Calculated properties

| Formula | Space group | System | Functional | Length of lattice vector a [Å] | Cell length b [Å] | Length of lattice vector c [Å] | Average bond length at the dopant site (8 nearest neighbors) [Å] | Relative variation of the volume per atom [%] |
|---|---|---|---|---|---|---|---|---|
| Al3Cu7Ca2 | P2/m, #10 | In_Al (next to 2 Al and 6 Cu), 1 of 6 replaced | r²SCAN | 5.249 | 4.097 | 8.952 | 2.705 | 2.055 |